First-principles data

[r²SCAN] AuZnAl4 [P4/mmm]: real relative permittivity (n² − k²) at 633 nm = 13, ε2 at 633 nm = 13
[r2SCAN+U+rVV10] CsKMnCl4 [P21/m]: TCW = -3.3 K
[r2SCAN+U+rVV10] monoclinic VGa2I8 [C2/m]: hole eff. mass (b direction) = 2.9 m_0, hole mass mh at 21 degrees from [101] = 7.5 m_0
[r2SCAN+rVV10] monoclinic Bi2Rb3Br9 [P2_1/c]: average Bader volume of Rb = 29.1 Å3, average Bader volume of Bi = 22.1 Å3, average Bader volume of Br = 41.6 Å3
[r²SCAN] Y5Rh4Pd [P4/mmm]: partial DOS of Y 4d states at EF per eV and Y atom = 0.39, partial DOS of Rh 4d states at EF per eV and Rh atom = 0.40, partial DOS of Pd 4d states at EF per eV and Pd atom = 0.19
[r²SCAN] Sc3Te2Se [C2/m]: interband contribution to ε2 at 0.5 eV = 73, interband contribution to ε2 at 0.75 eV = 30, interband contribution to ε2 at 1 eV = 26, interband contribution to ε2 at 1.25 eV = 19, interband contribution to ε2 at 1.5 eV = 11, interband contribution to ε2 at 2 eV = 4.6
[r2SCAN+U] Ca2U2O7 [P-1]: magnetic moment per atom = 0.2 μ_B/atom
[r²SCAN] monoclinic HfRb2Si2O7 [P2_1/m]: formation energy relative to the convex hull = 0.0 meV per atom, crystal binding energy relative to isolated atoms = 6.15 eV/atom, volumetric mass density = 4.92 g/cm³, SOC-corrected formation energy = -3.062 eV/atom
[r²SCAN] tetragonal Ga5Mg2 [I4/mmm]: number of 4s electrons per gallium atom in filled states = 1.2, centroid of the occupied Ga 4s PDOS (EF = 0) = -6.55 eV, number of 4p electrons per gallium atom in filled states = 2.4, centroid of the occupied Ga 4p PDOS (EF = 0) = -3.44 eV
[r²SCAN] LaIrPdAs2 [P4/nmm]: average Bader volume of La = 20.9 Å3, average Bader volume of Ir = 20.6 Å3, average Bader volume of Pd = 18.9 Å3, average Bader volume of As = 17.9 Å3
[r²SCAN] tetragonal CuPd6Rh [P4/mmm]: σ_abs/V for a small spherical nanoparticle in water at λ = 400–700 nm = 14 μm²/μm³, σ_abs/V for a small spherical nanoparticle in water at λ = 700–1350 nm = 2.6 μm²/μm³
[r²SCAN] tetragonal In3Pt4Sc [I4/mmm]: σ_abs/V for a small spherical nanoparticle in water at λ = 400–700 nm = 23 μm²/μm³, σ_abs/V for a small spherical nanoparticle in water at λ = 700–1350 nm = 4.1 μm²/μm³
[r²SCAN] Sc2TiCo5Si2 [P4/mbm]: average Bader volume of Sc = 10.3 Å3, average Bader volume of Ti = 10.2 Å3, average Bader volume of Co = 15.6 Å3, average Bader volume of Si = 12.5 Å3
[r²SCAN] orthorhombic Zn5Au4Sc2 [Fmmm]: g(EF) = 0.29 per eV per atom
[r²SCAN] rhombohedral ZnMg4Ca2 [R-3m]: bare intraband plasma frequency ħω_p = 4.72 eV, unscreened plasma energy (minimum over polarisation directions) = 4.41 eV, energy of the lowest-lying plasmon = 10.71 eV, localised surface plasmon Q factor (−ε1/ε2) for 633 nm light = 1.5, solar absorptance at zero transmittance = 23 %, fraction of daylight transmitted by a 10-nm-thick film = 31 %
[r²SCAN] orthorhombic Sn2PtMg [Cmcm]: width of the photon-energy range with hyperbolic dispersion = 0.00 eV, mean interband ε″ (800–2500 nm) = 42
[r²SCAN] monoclinic Pd6NiSb [C2/m]: mean net atomic charge of Ni from Bader analysis = 0.40 e, mean net atomic charge of Pd from Bader analysis = -0.18 e, mean net atomic charge of Sb from Bader analysis = 0.66 e
[r²SCAN] Cu2CdGeSe3S [Cm]: Vzz(Ge) = -0.53 ×10²¹ V/m², Ge-site field-gradient asymmetry parameter = 0.89, Ge NQCC (absolute value) = 2.49 MHz, highest NQR transition frequency for Ge = 0.387 MHz, Vzz(S) = 11.6 ×10²¹ V/m², S-site field-gradient asymmetry parameter = 0.15
[r2SCAN+U] monoclinic MnVO4·H2O [C2/c]: mean net atomic charge of Mn from Bader analysis = 1.91 e, mean net atomic charge of V from Bader analysis = 2.32 e, mean net atomic charge of O from Bader analysis = -1.10 e, mean net atomic charge of H from Bader analysis = 0.64 e
[r²SCAN] tetragonal In3TaZr4 [I4/mmm]: stiffness matrix element C11 = 182 GPa, stiffness matrix element C12 = 42.9 GPa, stiffness matrix element C13 = 108 GPa, stiffness matrix element C33 = 123 GPa, stiffness matrix element C44 = 83.9 GPa, stiffness matrix element C66 = 23.6 GPa
[HSE06] orthorhombic FeNiCsF6 [Imma]: calculated energy gap = 3.4 eV
[r²SCAN] trigonal Ga2Hf4CN [P-3m1]: reflectance dip wavelength = 480 nm, reflectance at the dip minimum = 49 %
[r²SCAN] monoclinic Ir7Y3Si4 [C2/m]: interband contribution to ε2 at 0.5 eV = 62, interband contribution to ε2 at 0.75 eV = 43, interband contribution to ε2 at 1 eV = 34, interband contribution to ε2 at 1.25 eV = 29, interband contribution to ε2 at 1.5 eV = 27, interband contribution to ε2 at 2 eV = 20
[r²SCAN] monoclinic Zn6AuPd [C2/m] (remark: metallic, and in good metals electrons carry most of the heat): Pugh ratio (K/G) = 3.35, longitudinal elastic wave velocity (vl) = 3.98 km/s, shear sound velocity = 1.84 km/s, Debye velocity = 2.07 km/s, Debye temperature = 252 K, theoretical minimum κL = 0.71 W/m·K